Computed values

[r²SCAN] monoclinic hafnium oxide, Tc at the Hf position, net spin 1 μB at charge -4 and 0 μB at charge -5 (remark: one charge is never the lowest (negative U); an unsure charge correction; this method missed its lab check): (4-/5-) transition level above the valence band = 4.17 eV, (4-/5-) transition level below the conduction band = 0.41 eV